Computed values

Q: What does DFT (PBEsol) give for MgIn2Ru3Ir3Sn3 in Imm2?
A: The N(E) within ~0.4 eV of EF is 0.332 states/eV per atom, the Hill-averaged shear modulus GH is 84.60 GPa, the Hill-averaged Young's modulus is 221.6 GPa, the frequency of the highest optical mode at Γ in the computed cell is 286.8 1/cm, the E_mix (ref. MgRuIrSn and InRuIrSn, both F4̄3m) is -22.10 meV per atom and the Hill-averaged Poisson ratio is 0.309.

Q: What does HISS give for NbWSSe3 in P3m1 (at 8 GPa)?
A: The N(E) within ~0.2 eV of EF is 0.340 states/eV per atom.

Task: estimate the r²SCAN+SOC result for Co₂Ir₃Ti₃ in P6̄2m (uniaxially strained by -2.4% along [0001]).
Answer: volume 14 Å³/atom

Task: estimate the DFT (r2SCAN) result for AlCuMg₂Se₄ in I4̄2m (under biaxial strain of +3% in the (100) plane).
Answer: minimum optical phonon frequency ω_min at the Γ point (imaginary modes negative) 69.70 1/cm

Q: What does evGW0@r²SCAN give for NaScRuH6 in F-43m?
A: The computed band gap is 4.0 eV.

Task: estimate the r²SCAN-L result for PtPdZn in I4mm.
Answer: volume 15 Å³/atom

Q: What does DFT (r2SCAN) give for Ni6In2N in Fm-3m?
A: The bulk modulus B0 is 177 GPa.

Q: What does MACE-MPA-0 (machine-learned potential) give for CuIrNbRu in Pmmm?
A: The Hill-averaged shear modulus GH is 109.3 GPa, the Hill-averaged Young's modulus is 291.1 GPa, the Hill-averaged Poisson ratio is 0.332, the isotropic aggregate VP is 5.786 km s⁻¹, the isotropic aggregate VS is 2.904 km s⁻¹ and the θD from the mean sound velocity is 398.5 K.

Task: estimate the DFT (LDA) result for SiTe2 in Ibam.
Answer: volume 31 Å³/atom

Task: estimate the DFT (PBEsol) result for CoCuFe₃ in P2/m.
Answer: ΔEf 0.1 eV/atom

Task: estimate the DFT (r2SCAN) result for NbNi₂ in Cmcm (under biaxial strain of +0.8% in the (001) plane) (remark: without LO-TO splitting).
Answer: ω_max(Γ) 240 1/cm

Task: estimate the DFT (r2SCAN) result for Cl₄I₂InNa₃ in P1̄ (under biaxial strain of +1% in the (001) plane).
Answer: minimum optical phonon frequency ω_min at the Γ point (imaginary modes negative) 36.28 1/cm

Q: What does SevenNet-0 (machine-learned potential) give for Ir2PdLi3 in Cmmm (on the lattice of Ir2PdZn3) (remark: without LO-TO splitting)?
A: The ω_max(Γ) is 446 1/cm.

Q: What does DFT (LDA) give for MoSbZn in I4mm?
A: The volume is 16 Å³/atom.

Q: What does DFT (r2SCAN) give for Cd₄Se₇Zn₃ in R3m?
A: The mass density is 5.438 g/cm^3, the mean nearest-neighbour (NN) spacing is 2.533 Å, the cell length a is 4.181 Å, the c is 72.52 Å and the avg. NN distance at the Se site (4 neighbors) is 2.573 Å.

Task: estimate the MACE-MPA-0 (machine-learned potential) result for AlNb₂Ti in P4₂/mmc (remark: without LO-TO splitting).
Answer: ω_max(Γ) 278 1/cm